Computed values

Task: estimate the r²SCAN0 result for K4Hf2(O2)F10 [C2/m].
Answer: net magnetic moment μ 0.0 Bohr magnetons per atom

Q: What does r²SCAN+U give for Ca2AgNi2(AsO4)3 [P21/c]?
A: The formation enthalpy is -1.9 eV per atom.

Q: What does DFT-HSE06 give for baddeleyite-type tantalum oxynitride?
A: The computed band gap is 3.1 eV.
As measured, TaON (P21/c) has a band gap of 2.5 eV (approximate value).

Q: What does DFT-r2SCAN give for Be2Ge5N8 [Pnma]?
A: The net magnetic moment μ is 0.0 Bohr magnetons per atom.

Q: What does r²SCAN+rVV10 give for the (101) surface of BiInS2 [P21/m]?
A: The surface energy γ is 0.4 J/m2.

Q: What does DFT-r2SCAN give for Y6Al2CH [Fm-3m]?
A: The mass per unit volume is 4.45 g cm⁻³, the ΔE vs. competing phases is 61 meV/atom, the cohesive energy per atom is 4.61 eV per atom and the total density of states (TDOS) at EF is 0.59 per eV per atom.

Task: estimate the DFT-r2SCAN result for KGa3Al2SnP6(11-20) surface [P6_3mc].
Answer: surface energy γ 0.9 J/m2

Task: estimate the AMSET without the carriers' screening of phonons (r²SCAN's bands fitted to HSE06's, with spin-orbit coupling) result for Cs2NaPt3RhTe6 [R-3m] (temperature: 300, bands: hse06, carriers: holes, doping: 19).
Answer: AMSET-predicted Seebeck coefficient α at nh = 10¹⁹ cm⁻³ and T = 300 K 353 μV K⁻¹, p-type PF_max (AMSET, 300 K) 11.3 μW/(cm K²), doping-optimised p-type AMSET power factor along the most favourable axis at room temperature 13.8 μW/(cm K²), p-type power factor anisotropy at room temperature (AMSET, best-axis peak over worst-axis value at the same doping) 2.2 and peak p-type ZT at room temperature with an assumed lattice thermal conductivity 0.29

Task: estimate the DFT-HSE06 result for BiZn4Sb7O16 [Pm].
Answer: computed band gap 3.5 eV

Q: What does r²SCAN+D4 give for GaSiSe [P-3m1]?
A: The volume per atom is 23 Å3/atom.

Task: estimate the rev-vdW-DF2 result for Sb4Te3 [R-3m].
Answer: net magnetic moment μ 0.0 Bohr magnetons per atom

Q: What does r²SCAN+U give for Ni17O4(AsO6)2(AsO4)4 [P2/m]?
A: The mass per unit volume is 5.76 g cm⁻³ and the ΔE vs. competing phases is -7 meV/atom.